r2SCAN meta-GGA predicts that Th4Ge3N2 (C2/m) has a formation enthalpy of -1.2 eV atom⁻¹.
r²SCAN+rVV10 gives SrCa3Te4 (Cmmm) an energy separation between the two highest valence bands of 0.00 eV.
HSE06 hybrid DFT predicts that Ca2CrNbO6 (Fm-3m) has a calculated E_gap of 3.1 eV.
r2SCAN meta-GGA predicts that Fe4Ni7Rh (P-1) has a closest Fe–Ni contact distance of 2.40 Å, a shortest Ni–Ni distance of 2.50 Å and a closest Ni–Rh contact distance of 2.52 Å.
r2SCAN meta-GGA gives Y3Rh8Sn (R3m) a mean Bader charge on yttrium atoms of 1.68 e, a mean Bader charge on rhodium atoms of -0.67 e and a mean Bader charge on tin atoms of 0.34 e.
r²SCAN+U gives NiPdPuO6 (P-31c) a formation enthalpy of -1.5 eV atom⁻¹.
r2SCAN meta-GGA predicts that Ba8RhAu3 (C222) has a DOS at the Fermi level of 0.55 per eV per atom.
r²SCAN+rVV10 gives Sr3AlP3 (Cmce) a B0 of 53 GPa.